Computed values

| crystal | space group | system | method | result |
|---|---|---|---|---|
| BiLuO₃ | No. 62 | gap: HSE06, wavelength: 589, thickness: 500 | r²SCAN with independent particles and HSE06's gap | electronic permittivity by independent particles 5.20 |
| EuH₂S₂ | No. 164 | - | r²SCAN+rVV10 | energy of formation -1.02 eV/atom |
| Be₄NbB | No. 187 | no spin | r2SCAN | volume 8.9 Å³/atom |
| Pb₃Be₃TeO₁₄P₂ | No. 150 | - | DD-r²SCANH with spin-orbit coupling | computed band gap 5.25 eV |
| Sc2NiSi2 | C2/m | - | r2SCAN | net moment 0.13 μB/atom |
| YOCl | P4/nmm | - | HSE06+D3 | computed least direct gap 6.38 eV; density 4.79 g/cm³; energy above competing phases -111 meV/atom |
| MgZr5V4F30 | P-1 | - | r²SCAN+U | volume 16.4 Å³/atom |
| Bi2TiO5 | I4mm | - | r²SCAN+rVV10 | volume 16.8 Å³/atom |
| Co₅Mg₄Si₃ | No. 38 | - | r2SCAN | computed band gap 0.00 eV |
| Ir₆Mn₇ | No. 139 | - | r2SCAN | largest atomic moment 3.62 μB; magnetisation 0.00 T; size of the spin polarisation at Fermi level 0.0 %; lead of parallel spins over the best other order -238.4 meV per magnetic atom |
| Au₅Ho₂ | No. 12 | - | PBE | density 15.27 g/cm³; energy above competing phases 47 meV/atom; states at Fermi level 0.38 per eV per atom |
| TiAg₂Cl₆ | No. 136 | - | r²SCAN+U+rVV10 | volume 23.6 Å³/atom |